Simulation summary

Task: estimate the rev-vdW-DF2 result for Cl-precovered Mo(110) (8.9 Cl per nm²) with adsorbed H2O2 (cell cross-section 1.12 nm^2) (remark: an adsorbed state may be short-lived; only a state on top of the layer, and a chemisorbed one may have been missed).
Answer: O–H bond length in the adsorbate 0.98 Å and oxygen–oxygen bond length in the adsorbate 1.47 Å